Pt(CH3)(CO)2(ads) → Pt(CO)2(ads) + CH3(ads) on PtSi(011) with Si termination, axes b < a < c was studied in rev-vdW-DF2, where its Pt-C distance in the transition state (breaking bond) equals 2.31 Å, its magnitude of the transition state's imaginary frequency (rigid slab) equals 116 cm-1, its net Bader charge on the adsorbate in the transition state equals -0.38 e and its zero-point correction to the forward barrier equals -0.04 eV.